First-principles data

Task: estimate the DFT (r2SCAN) result for Cr4GaAl (P4/mmm).
Answer: interband ε2 (3 eV) 18 and interband ε2 (5 eV) 9.7

Q: What does DFT (r2SCAN) give for TiNi$_{2}$Si$_{3}$ (I4/mmm, tetragonal)?
A: The interband ε2 (0.5 eV) is 41, the interband ε2 (0.75 eV) is 27, the interband ε2 (1 eV) is 23, the interband ε2 (1.25 eV) is 26, the interband ε2 (1.5 eV) is 29 and the interband ε2 (2 eV) is 22.

Task: estimate the DFT (r2SCAN) result for Pd$_{3}$CuGa$_{4}$ (R3, rhombohedral).
Answer: interband ε2 (3 eV) 16 and interband ε2 (5 eV) 6.7

Task: estimate the DFT (r2SCAN) result for Hf$_{2}$CuAg$_{3}$ (P4mm, tetragonal).
Answer: interband ε2 (0.5 eV) 18, interband ε2 (0.75 eV) 26, interband ε2 (1 eV) 29, interband ε2 (1.25 eV) 22, interband ε2 (1.5 eV) 21 and interband ε2 (2 eV) 23

Q: What does DFT (r2SCAN) give for Sr2NiAuSn4 (Amm2)?
A: The interband ε2 (3 eV) is 15 and the interband ε2 (5 eV) is 6.5.

Q: What does DFT (r2SCAN) give for CaNi2Si (P63/mmc)?
A: The interband ε2 (3 eV) is 7.2 and the interband ε2 (5 eV) is 5.2.

Task: estimate the DFT (r2SCAN) result for NiRuAl$_{2}$ (P4/mmm, tetragonal).
Answer: interband ε2 (0.5 eV) 12, interband ε2 (0.75 eV) 17, interband ε2 (1 eV) 19, interband ε2 (1.25 eV) 19, interband ε2 (1.5 eV) 22 and interband ε2 (2 eV) 22

Q: What does DFT (r2SCAN) give for Ir₂ZnB₂ (I4/mmm, #139)?
A: The interband ε2 (0.5 eV) is 33, the interband ε2 (0.75 eV) is 26, the interband ε2 (1 eV) is 18, the interband ε2 (1.25 eV) is 15, the interband ε2 (1.5 eV) is 11 and the interband ε2 (2 eV) is 10.